Relaxed structures from a DFT study of the reaction H2O(g) + Cl* → OH* + HCl(g) (exchange with a surface group; the molecule's H atom bonds to the surface group's Cl atom, and the rest of the molecule stays on the surface) at a surface Ga atom on otherwise H-covered GaN(0001)

They can include metastable forms and reference structures, such as a clean host or a free molecule. Learned potentials proposed many of the starting structures, and made any amorphous part.

A slab (B3ClF9Ga48H19N48O), relaxed in r2SCAN+rVV10 with the first 45 atoms held:
129
Lattice="11.0051 0 0 -5.5026 9.5307 0 0 0 25" pbc="T T F"
F 3.091 1.156 6
F 8.459 2.099 6
F -0.544 3.099 6
F -2.412 4.332 6
F 2.956 5.276 6
F 4.958 6.276 6
F 3.091 7.509 6
F -2.546 8.453 6
F -0.544 9.453 6
B 3.668 0 6.457
B -1.834 3.177 6.457
B 3.668 6.354 6.457
H 9.171 0 6.987
H 0.917 1.588 6.987
H 6.42 1.588 6.987
H 3.668 3.177 6.987
H 0.917 4.765 6.987
H 6.42 4.765 6.987
H -1.834 6.354 6.987
H -4.585 7.942 6.987
H 0.917 7.942 6.987
N 3.668 0 7.997
N 9.171 0 7.997
N 0.917 1.588 7.997
N 6.42 1.588 7.997
N -1.834 3.177 7.997
N 3.668 3.177 7.997
N 0.917 4.765 7.997
N 6.42 4.765 7.997
N -1.834 6.354 7.997
N 3.668 6.354 7.997
N -4.585 7.942 7.997
N 0.917 7.942 7.997
Ga 1.834 0 8.635
Ga 7.337 0 8.635
Ga -0.917 1.588 8.635
Ga 4.586 1.588 8.635
Ga 1.834 3.177 8.635
Ga 7.337 3.177 8.635
Ga -0.917 4.765 8.635
Ga 4.585 4.765 8.635
Ga -3.668 6.354 8.635
Ga 1.834 6.354 8.635
Ga -0.917 7.942 8.635
Ga 4.585 7.942 8.635
N 7.338 -0.001 10.566
N -0.915 1.584 10.58
N 4.586 1.593 10.583
N 1.836 3.177 10.567
N 7.332 3.177 10.58
N -0.916 4.769 10.58
N 4.588 4.76 10.578
N -3.669 6.355 10.566
N 1.829 6.354 10.576
N -0.915 7.94 10.58
N 4.588 7.947 10.575
N -3.673 9.53 10.581
Ga 0.918 1.589 11.224
Ga 6.421 1.587 11.223
Ga -1.835 3.176 11.222
Ga 3.668 3.18 11.232
Ga 0.918 4.766 11.225
Ga 6.419 4.767 11.228
Ga -1.836 6.355 11.224
Ga 3.669 6.355 11.22
Ga 0.919 7.941 11.227
Ga 6.416 7.941 11.23
Ga -1.835 9.53 11.224
Ga 3.669 9.527 11.228
N 0.919 1.593 13.161
N 6.424 1.582 13.161
N 3.664 3.183 13.176
N 9.169 3.176 13.187
N 0.921 4.762 13.159
N 6.421 4.774 13.163
N -1.84 6.357 13.161
N 3.671 6.356 13.169
N 0.923 7.944 13.161
N 6.417 7.937 13.165
N -1.834 9.529 13.193
N 3.665 9.523 13.163
Ga 4.603 1.608 13.794
Ga 10.098 1.559 13.799
Ga 1.824 3.178 13.842
Ga 7.306 3.18 13.801
Ga -0.904 4.791 13.796
Ga 4.595 4.77 13.817
Ga 1.829 6.352 13.814
Ga -0.897 7.917 13.805
Ga 4.589 7.948 13.832
Ga -3.7 9.528 13.805
Ga 1.838 9.527 13.846
Ga -3.669 6.358 13.851
N 1.819 6.348 15.743
N 1.809 0.005 15.765
N 4.604 1.602 15.772
N 10.098 1.567 15.758
N 1.823 3.177 15.768
N 7.311 3.174 15.761
N -0.913 4.786 15.755
N 4.601 4.762 15.767
N -3.666 6.359 15.76
N -0.901 7.924 15.773
N 4.593 7.951 15.77
N 1.836 9.528 15.757
Ga 9.169 3.175 16.033
Ga -1.84 9.526 16.048
Ga 3.662 6.36 16.256
Ga 3.654 3.186 16.375
Ga 0.918 1.603 16.527
Ga 6.45 1.562 16.525
Ga 0.918 4.765 16.499
Ga 6.44 4.789 16.516
Ga -1.863 6.353 16.519
Ga 0.943 7.949 16.486
Ga 6.422 7.922 16.521
Ga 3.652 9.522 16.509
H 0.88 4.806 18.049
H 1.004 7.889 18.048
H 0.872 1.577 18.07
H 6.452 1.567 18.07
H 6.458 4.779 18.062
H -1.816 6.351 18.066
H -4.562 7.956 18.067
H 3.656 9.527 18.059
O 3.571 6.271 18.256
Cl 3.671 3.228 18.599
H 3.602 5.33 18.566
H 2.753 6.666 18.603

A slab (B3ClF9Ga48H19N48O), relaxed in r2SCAN+rVV10 with the first 45 atoms held:
129
Lattice="11.0051 0 0 -5.5026 9.5307 0 0 0 25" pbc="T T F"
F 3.091 1.156 6
F 8.459 2.099 6
F -0.544 3.099 6
F -2.412 4.332 6
F 2.956 5.276 6
F 4.958 6.276 6
F 3.091 7.509 6
F -2.546 8.453 6
F -0.544 9.453 6
B 3.668 0 6.457
B -1.834 3.177 6.457
B 3.668 6.354 6.457
H 9.171 0 6.987
H 0.917 1.588 6.987
H 6.42 1.588 6.987
H 3.668 3.177 6.987
H 0.917 4.765 6.987
H 6.42 4.765 6.987
H -1.834 6.354 6.987
H -4.585 7.942 6.987
H 0.917 7.942 6.987
N 3.668 0 7.997
N 9.171 0 7.997
N 0.917 1.588 7.997
N 6.42 1.588 7.997
N -1.834 3.177 7.997
N 3.668 3.177 7.997
N 0.917 4.765 7.997
N 6.42 4.765 7.997
N -1.834 6.354 7.997
N 3.668 6.354 7.997
N -4.585 7.942 7.997
N 0.917 7.942 7.997
Ga 1.834 0 8.635
Ga 7.337 0 8.635
Ga -0.917 1.588 8.635
Ga 4.586 1.588 8.635
Ga 1.834 3.177 8.635
Ga 7.337 3.177 8.635
Ga -0.917 4.765 8.635
Ga 4.585 4.765 8.635
Ga -3.668 6.354 8.635
Ga 1.834 6.354 8.635
Ga -0.917 7.942 8.635
Ga 4.585 7.942 8.635
N 1.83 0 10.58
N -0.914 1.586 10.579
N 4.586 1.593 10.583
N 1.836 3.176 10.568
N 7.331 3.178 10.58
N -0.915 4.77 10.58
N 4.588 4.76 10.577
N -3.669 6.353 10.567
N 1.829 6.353 10.576
N -0.915 7.939 10.58
N 4.588 7.945 10.576
N 1.834 9.529 10.564
Ga 0.919 1.589 11.226
Ga 6.421 1.587 11.222
Ga -1.835 3.178 11.223
Ga 3.669 3.18 11.234
Ga 0.918 4.765 11.227
Ga 6.417 4.768 11.23
Ga -1.836 6.355 11.226
Ga 3.669 6.352 11.219
Ga 0.918 7.94 11.227
Ga 6.419 7.941 11.229
Ga -1.835 9.53 11.226
Ga 3.669 9.529 11.222
N 0.921 1.591 13.164
N 6.425 1.582 13.156
N 3.663 3.183 13.176
N 9.168 3.179 13.187
N 0.921 4.76 13.162
N 6.417 4.775 13.167
N -1.84 6.358 13.164
N 3.669 6.351 13.168
N -4.583 7.937 13.163
N 0.923 7.941 13.162
N -1.834 9.529 13.194
N 3.663 9.527 13.154
Ga 4.604 1.609 13.794
Ga 10.098 1.562 13.794
Ga 7.305 3.18 13.802
Ga -0.902 4.791 13.802
Ga 4.592 4.765 13.829
Ga 1.828 6.349 13.816
Ga -0.898 7.919 13.809
Ga 4.589 7.949 13.809
Ga -3.697 9.527 13.811
Ga 1.837 9.527 13.839
Ga 1.827 3.177 13.851
Ga -3.669 6.356 13.852
N 1.819 6.344 15.749
N 4.592 7.957 15.739
N 1.837 9.528 15.749
N 1.812 0.001 15.782
N 4.612 1.604 15.756
N 10.095 1.571 15.751
N 1.823 3.173 15.774
N 7.309 3.177 15.763
N -0.911 4.789 15.761
N 4.595 4.761 15.785
N -3.666 6.358 15.763
N -0.9 7.928 15.779
Ga 9.167 3.179 16.032
Ga 3.67 0.006 16.062
Ga 3.662 6.365 16.239
Ga 3.652 3.177 16.419
Ga 0.914 1.608 16.537
Ga 6.447 1.562 16.523
Ga 0.923 4.758 16.516
Ga 6.434 4.786 16.526
Ga -1.862 6.354 16.524
Ga 6.413 7.919 16.491
Ga 0.944 7.951 16.478
Ga 3.653 9.526 16.482
H 1.032 7.893 18.046
H 3.676 9.51 18.04
H 6.479 1.55 18.067
H 0.818 1.556 18.076
H 0.884 4.811 18.063
H 6.462 4.791 18.073
H -1.829 6.365 18.073
H 6.319 7.899 18.053
O 3.563 6.562 18.252
H 2.719 6.98 18.508
Cl 3.664 3.021 18.588
H 4.279 7.116 18.605

A slab (B3F9Ga48H18N48O), relaxed in r2SCAN+rVV10 with the first 45 atoms held:
127
Lattice="11.0051 0 0 -5.5026 9.5307 0 0 0 25" pbc="T T F"
F 3.091 1.156 6
F 8.459 2.099 6
F -0.544 3.099 6
F -2.412 4.332 6
F 2.956 5.276 6
F 4.958 6.276 6
F 3.091 7.509 6
F -2.546 8.453 6
F -0.544 9.453 6
B 3.668 0 6.457
B -1.834 3.177 6.457
B 3.668 6.354 6.457
H 9.171 0 6.987
H 0.917 1.588 6.987
H 6.42 1.588 6.987
H 3.668 3.177 6.987
H 0.917 4.765 6.987
H 6.42 4.765 6.987
H -1.834 6.354 6.987
H -4.585 7.942 6.987
H 0.917 7.942 6.987
N 3.668 0 7.997
N 9.171 0 7.997
N 0.917 1.588 7.997
N 6.42 1.588 7.997
N -1.834 3.177 7.997
N 3.668 3.177 7.997
N 0.917 4.765 7.997
N 6.42 4.765 7.997
N -1.834 6.354 7.997
N 3.668 6.354 7.997
N -4.585 7.942 7.997
N 0.917 7.942 7.997
Ga 1.834 0 8.635
Ga 7.337 0 8.635
Ga -0.917 1.588 8.635
Ga 4.586 1.588 8.635
Ga 1.834 3.177 8.635
Ga 7.337 3.177 8.635
Ga -0.917 4.765 8.635
Ga 4.585 4.765 8.635
Ga -3.668 6.354 8.635
Ga 1.834 6.354 8.635
Ga -0.917 7.942 8.635
Ga 4.585 7.942 8.635
N 4.588 1.593 10.58
N 10.089 1.585 10.579
N 1.835 3.176 10.571
N 7.334 3.178 10.579
N -0.917 4.772 10.58
N 4.586 4.761 10.586
N -3.666 6.356 10.566
N 1.828 6.356 10.582
N -0.914 7.937 10.573
N 4.589 7.946 10.58
N -3.674 9.529 10.573
N 1.833 9.528 10.564
Ga 9.167 -0.001 11.225
Ga 0.917 1.581 11.224
Ga 6.424 1.586 11.221
Ga -1.832 3.178 11.224
Ga 3.668 3.173 11.232
Ga 0.914 4.767 11.22
Ga 6.426 4.769 11.22
Ga -1.833 6.36 11.236
Ga 3.666 6.359 11.219
Ga -4.582 7.943 11.232
Ga 0.91 7.946 11.235
Ga -1.837 9.524 11.217
N 0.918 1.582 13.159
N 6.433 1.579 13.153
N -1.832 3.18 13.187
N 3.663 3.17 13.19
N 0.914 4.764 13.159
N 6.429 4.774 13.16
N -1.837 6.364 13.17
N 3.665 6.362 13.189
N -4.576 7.941 13.164
N 0.907 7.952 13.169
N -1.838 9.521 13.159
N 3.66 9.528 13.16
Ga 4.61 1.551 13.787
Ga 10.099 1.56 13.803
Ga 1.799 3.17 13.812
Ga 7.311 3.174 13.803
Ga -0.911 4.798 13.809
Ga 4.609 4.765 13.763
Ga 1.796 6.363 13.803
Ga 4.609 7.974 13.805
Ga -3.667 9.528 13.845
Ga -3.661 6.362 13.858
Ga -0.921 7.945 13.861
Ga 1.835 9.525 13.86
N 4.628 1.576 15.733
N 1.815 0.001 15.759
N 7.334 0 15.77
N 10.094 1.565 15.755
N 1.814 3.167 15.768
N 7.32 3.188 15.756
N -0.894 4.785 15.77
N 4.598 4.759 15.78
N 1.803 6.35 15.758
N 7.336 6.352 15.768
N -0.919 7.945 15.785
N 4.597 7.961 15.763
Ga -1.827 3.177 16.04
Ga 3.649 6.377 16.042
Ga 3.663 3.134 16.07
Ga 3.652 0.004 16.425
Ga 9.139 0.001 16.522
Ga 0.92 1.557 16.535
Ga 6.443 1.573 16.531
Ga 0.925 4.762 16.53
Ga 6.465 4.788 16.529
Ga -1.845 6.377 16.522
Ga -4.562 7.939 16.51
Ga 0.9 7.972 16.532
H 0.83 1.637 18.073
H 6.469 1.659 18.069
H 6.383 4.747 18.074
H 0.967 4.753 18.076
H -1.843 6.322 18.071
H 0.974 7.898 18.074
H 6.415 7.94 18.061
H 3.69 9.529 18.067
O 3.704 0.44 18.176
H -2.352 9.441 18.755
